Calculated properties

r2SCAN predicts that the (V_{O}–V_{O}) defect complex in monoclinic HfO2 (4-fold Hf-coordinated O site (mean distance 2.20 Å) and 4-fold Hf-coordinated O site (mean distance 2.20 Å), total magnetic moment 1 μB for q = -1 and 0 μB for q = -2) (remark: the spin is unsure) has a mass-weighted displacement ΔQ between charge states -1 and -2 of 1.70 amu^½ Å and a largest shift in atomic position between the relaxed -1 and -2 charge states of 0.06 angstrom.
HSE06 gives the Co_{Si} defect in 3C-SiC (total magnetic moment 3 μB for q = 0 and 4 μB for q = -1, metastable configuration at q = 0) (remark: the spin is unsure) a mass-weighted displacement ΔQ between charge states 0 and -1 of 0.78 amu^½ Å and a largest shift in atomic position between the relaxed 0 and -1 charge states of 0.06 angstrom.
HISS predicts that the (Sn_{C}–H_{i}) defect complex in cubic diamond (C) (net magnetization 1 μB (q = 0), 0 μB (q = -1)) (remark: the pair isn't bound at some charges) has a mass-weighted displacement ΔQ between charge states 0 and -1 of 0.93 amu^½ Å and a largest shift in atomic position between the relaxed 0 and -1 charge states of 0.20 angstrom.
HSE06 predicts that Au on Ti's site in rutile TiO2 [P42/mnm] (net spin 1 μB at charge 0 and 0 μB at charge -1, in a metastable form at charge 0 and -1) (remark: one charge is never the lowest (negative U); depends on the cell's size; a lower state was found) has a mass-weighted displacement ΔQ between charge states 0 and -1 of 3.12 amu^½ Å and a largest shift in atomic position between the relaxed 0 and -1 charge states of 0.25 angstrom.
DD-r2SCAN gives the (In_{Si}–Se_{Si}) defect complex in diamond cubic Si [Fd-3m] (net magnetization 0 μB (q = +1), 1 μB (q = 0)) a mass-weighted displacement ΔQ between charge states +1 and 0 of 1.37 amu^½ Å and a largest shift in atomic position between the relaxed +1 and 0 charge states of 0.09 angstrom.
r2SCAN gives the Sb_{N} defect in wurtzite AlN (total magnetic moment 0 μB for q = +4 and 1 μB for q = +3, metastable configuration at q = +3) (remark: one charge is never the lowest (negative U); the spin is unsure; an unsure charge correction; one charge would lose its carrier to a band) a mass-weighted displacement ΔQ between charge states +4 and +3 of 4.90 amu^½ Å and a largest shift in atomic position between the relaxed +4 and +3 charge states of 0.38 angstrom.
HSE06 predicts that Zn_Hf near the a-HfO2/a-InGaZnO4 interface (distance to interface 2 = 2.6 Å, in a-HfO2, O coordination number 6) (remark: one site in one model; the glass itself may hold the carrier; includes a wider rearrangement of the stack; involves a charge at which the stack's own anions bond to each other; not converged with the cell's size; this method missed its lab check; includes rebonding) has a mass-weighted displacement ΔQ between charge states +2 and +1 of 9.2 amu^½ Å.
r2SCAN predicts that F on O's site next to a vacancy of O in alpha-Al2O3 [R-3c] (net spin 0 μB at charge +1 and 1 μB at charge 0, in a metastable form at charge +1) has a mass-weighted displacement ΔQ between charge states +1 and 0 of 2.86 amu^½ Å and a largest shift in atomic position between the relaxed +1 and 0 charge states of 0.42 angstrom.
HISS predicts that O on N's site next to a vacancy of N in wurtzite GaN [P63mc] (net spin 1 μB at charge +1 and 0 μB at charge 0) has a mass-weighted displacement ΔQ between charge states +1 and 0 of 2.98 amu^½ Å and a largest shift in atomic position between the relaxed +1 and 0 charge states of 0.16 angstrom.
r2SCAN gives the Ti_{Zr} defect in m-ZrO2 (net magnetization 1 μB (q = -1), 2 μB (q = -2)) (remark: one charge would lose its carrier to a band) a mass-weighted displacement ΔQ between charge states -1 and -2 of 0.99 amu^½ Å and a largest shift in atomic position between the relaxed -1 and -2 charge states of 0.08 angstrom.
DD-r2SCAN predicts that the La_{Ca} defect in cubic CaF2 [Fm-3m] (total magnetic moment 1 μB for q = 0 and 0 μB for q = -1, metastable configuration at q = 0) has a mass-weighted displacement ΔQ between charge states 0 and -1 of 2.19 amu^½ Å and a largest shift in atomic position between the relaxed 0 and -1 charge states of 0.21 angstrom.
DD-r2SCAN predicts that the (C_{O}–H_{i}) defect complex in ZrHfO4 [Pc] (O position, neighbour shell 1 Hf + 2 Zr averaging 2.11 Å, spin moment 0 μB at q = +1, 1 μB at q = 0) (remark: one charge is never the lowest (negative U)) has a mass-weighted displacement ΔQ between charge states +1 and 0 of 4.63 amu^½ Å and a largest shift in atomic position between the relaxed +1 and 0 charge states of 0.68 angstrom.
HSE06 predicts that the Ir_{Zn} defect in wurtzite ZnO [P63mc] (net magnetization 1 μB (q = +2), 2 μB (q = +1)) has a mass-weighted displacement ΔQ between charge states +2 and +1 of 3.03 amu^½ Å and a largest shift in atomic position between the relaxed +2 and +1 charge states of 0.21 angstrom.
r2SCAN predicts that the C_{O} defect in periclase (MgO) (net magnetization 2 μB (q = +2), 3 μB (q = +1)) (remark: one charge is never the lowest (negative U)) has a mass-weighted displacement ΔQ between charge states +2 and +1 of 5.34 amu^½ Å and a largest shift in atomic position between the relaxed +2 and +1 charge states of 0.94 angstrom.
HSE06 gives the (Mg_{Ga}–V_{Ga}) defect complex in monoclinic Ga2O3 (Ga sites with 4 O at avg. 1.84 Å and 6 O at avg. 2.00 Å, spin moment 1 μB for charge +1 and 2 μB for charge 0, metastable state at charges +1 and 0) (remark: the same atoms are lower as another defect; may be a broken-symmetry spin state; one charge is never the lowest (negative U); the pair isn't bound at some charges) a mass-weighted displacement ΔQ between charge states +1 and 0 of 2.38 amu^½ Å and a largest shift in atomic position between the relaxed +1 and 0 charge states of 0.13 angstrom.
DD-r2SCAN predicts that the (B_{Si}–Ge_{Si}) defect complex in alpha-quartz SiO2 (total magnetic moment 2 μB for q = +1 and 1 μB for q = 0, metastable configuration at q = 0) has a mass-weighted displacement ΔQ between charge states +1 and 0 of 4.84 amu^½ Å and a largest shift in atomic position between the relaxed +1 and 0 charge states of 0.70 angstrom.